Simulation summary

With PET-OMat-S (machine-learned potential), we obtain for Ba2Zn2SiPb (P-6m2, #187) (shear strain of +0.75% between the [1-100] and [11-20] directions) (remark: without LO-TO splitting) a highest phonon wavenumber at q = 0 (without LO–TO splitting) of 203 cm⁻¹.
Calculations on Li4Se3S (P3m1, #156) with DFT-PBEsol (remark: without LO-TO splitting) yield a highest phonon wavenumber at q = 0 (without LO–TO splitting) of 343 cm⁻¹.
With DFT-HSE06, we obtain for Ti6C (P-31m, #162) (remark: without LO-TO splitting) a highest phonon wavenumber at q = 0 (without LO–TO splitting) of 612 cm⁻¹.
With MACE-MPA-0 (machine-learned potential), we obtain for Cu2Ag (Cmcm, #63) (remark: without LO-TO splitting) a highest phonon wavenumber at q = 0 (without LO–TO splitting) of 201 cm⁻¹.
With HSE06+D3, we obtain for Sn2SiS2Se4 (P3m1, #156) (external pressure of 2 GPa) (remark: without LO-TO splitting) a highest phonon wavenumber at q = 0 (without LO–TO splitting) of 474 cm⁻¹.
Calculations on trirutile MgTa2O6 with DFT-r2SCAN (remark: without LO-TO splitting) yield a highest phonon wavenumber at q = 0 (without LO–TO splitting) of 891 cm⁻¹.
Calculations on Mg5SSeTe3 (R3m, #160) (-1.6% uniaxial strain parallel to [0001]) with DFT-r2SCAN (remark: without LO-TO splitting) yield a highest phonon wavenumber at q = 0 (without LO–TO splitting) of 376 cm⁻¹.
Calculations on Ga5AsSb4 (I-4m2, #119) with DFT-r2SCAN (remark: without LO-TO splitting) yield a highest phonon wavenumber at q = 0 (without LO–TO splitting) of 245 cm⁻¹.
Calculations on YScCO (P63mc, #186) (in the unit cell of YAlCO) with DFT-r2SCAN (remark: without LO-TO splitting) yield a highest phonon wavenumber at q = 0 (without LO–TO splitting) of 762 cm⁻¹.
With DFT-PBEsol, we obtain for AuAsO4 (C2/c, #15) (remark: doubtful: it relaxed to a cell whose proportions differ from the given one's by over 8%; without LO-TO splitting) a highest phonon wavenumber at q = 0 (without LO–TO splitting) of 832 cm⁻¹.
Calculations on CoBiS (Pmn21, #31) with DFT-HSE06 (remark: without LO-TO splitting) yield a highest phonon wavenumber at q = 0 (without LO–TO splitting) of 341 cm⁻¹.
With DFT (LDA), we obtain for NbCo3Al2 (P4/mmm) (remark: without LO-TO splitting) a highest phonon wavenumber at q = 0 (without LO–TO splitting) of 394 cm⁻¹.
With DFT-HSE06, we obtain for Ga5P4Sb (Cm, #8) (remark: without LO-TO splitting) a highest phonon wavenumber at q = 0 (without LO–TO splitting) of 381 cm⁻¹.
With DFT-r2SCAN, we obtain for TiLiB (Cmcm, #63) (remark: without LO-TO splitting) a highest phonon wavenumber at q = 0 (without LO–TO splitting) of 890 cm⁻¹.
With PET-OMAD-S (machine-learned potential), we obtain for Cd4SSe3 (Pmn21) (at 3 GPa) (remark: without LO-TO splitting) a highest phonon wavenumber at q = 0 (without LO–TO splitting) of 291 cm⁻¹.
With DFT-PBEsol, we obtain for Ba2Mg2O2SeTe (P3m1, #156) (remark: without LO-TO splitting) a highest phonon wavenumber at q = 0 (without LO–TO splitting) of 620 cm⁻¹.
Calculations on YCuSe2 (R-3m, #166) with DFT (LDA) (remark: without LO-TO splitting) yield a highest phonon wavenumber at q = 0 (without LO–TO splitting) of 338 cm⁻¹.
With DFT-HSE06, we obtain for Zr3N2 (R-3m) (remark: without LO-TO splitting) a highest phonon wavenumber at q = 0 (without LO–TO splitting) of 500 cm⁻¹.
Calculations on Mg2H2O3 (P-3m1, #164) ([11-20] axis strained by -3%, remaining dimensions unchanged) with rVV10 (remark: without LO-TO splitting) yield a highest phonon wavenumber at q = 0 (without LO–TO splitting) of 3749 cm⁻¹.
Calculations on GeC (P42/mnm) with GFN1-xTB (tight binding) (remark: without LO-TO splitting) yield a highest phonon wavenumber at q = 0 (without LO–TO splitting) of 700 cm⁻¹.
With MACE-MPA-0 (machine-learned potential), we obtain for Ga2Al2TeS3Se2 (P1) (remark: without LO-TO splitting) a highest phonon wavenumber at q = 0 (without LO–TO splitting) of 452 cm⁻¹.
Calculations on Cs6AgAuO2 (P-6m2, #187) with DFT-PBEsol (remark: without LO-TO splitting) yield a highest phonon wavenumber at q = 0 (without LO–TO splitting) of 317 cm⁻¹.
With SevenNet-0 (machine-learned potential), we obtain for BaAgAuF6 (C2, #5) (remark: without LO-TO splitting) a highest phonon wavenumber at q = 0 (without LO–TO splitting) of 539 cm⁻¹.
With MACE-MPA-0 (machine-learned potential), we obtain for Cu5S4Te (R3m) (remark: without LO-TO splitting) a highest phonon wavenumber at q = 0 (without LO–TO splitting) of 325 cm⁻¹.
Calculations on SrCaCl2 (R-3m, #166) with PET-MAD-S 1.6 (machine-learned potential) (remark: doubtful: it relaxed to a cell whose proportions differ from the given one's by over 8%; without LO-TO splitting) yield a highest phonon wavenumber at q = 0 (without LO–TO splitting) of 203 cm⁻¹.
With SevenNet-l3i5 (machine-learned potential), we obtain for CoRh2Pd (I-4m2, #119) (remark: without LO-TO splitting) a highest phonon wavenumber at q = 0 (without LO–TO splitting) of 189 cm⁻¹.
With DFT-r2SCAN, we obtain for Mg2TaN3 (Cmc21) (remark: without LO-TO splitting) a highest phonon wavenumber at q = 0 (without LO–TO splitting) of 861 cm⁻¹.
With DFT-PBEsol, we obtain for Co2AgAl3 (P4/mmm) (remark: without LO-TO splitting) a highest phonon wavenumber at q = 0 (without LO–TO splitting) of 374 cm⁻¹.
With PET-MAD-S 1.6 (machine-learned potential), we obtain for RaAu2Br6 (Immm) (remark: without LO-TO splitting) a highest phonon wavenumber at q = 0 (without LO–TO splitting) of 217 cm⁻¹.
Calculations on Ti4P5 (I4/m, #87) with DFT-r2SCAN (remark: without LO-TO splitting) yield a highest phonon wavenumber at q = 0 (without LO–TO splitting) of 365 cm⁻¹.
With PET-MAD-S 1.6 (machine-learned potential), we obtain for LaZn2GaGe (Imm2, #44) (remark: without LO-TO splitting) a highest phonon wavenumber at q = 0 (without LO–TO splitting) of 213 cm⁻¹.
With PET-OMAD-S (machine-learned potential), we obtain for Pt2SeS (Fmmm, #69) (-0.75% uniaxial strain parallel to [100]) (remark: without LO-TO splitting) a highest phonon wavenumber at q = 0 (without LO–TO splitting) of 396 cm⁻¹.